Calculated properties

| Formula | Symmetry | Functional | Position of the reflectivity dip [nm] | Reflectivity at the dip [%] |
|---|---|---|---|---|
| CrMnFeSb | #216 | DFT (r2SCAN) | 540 | 42 |